Calculated properties

* H₄MnO₂BrCl in Cm: DFT (PBE) mean Cl–neighbor distance (2 nearest neighbors) 2.330 Å, mean Br–neighbor distance (2 nearest neighbors) 2.304 Å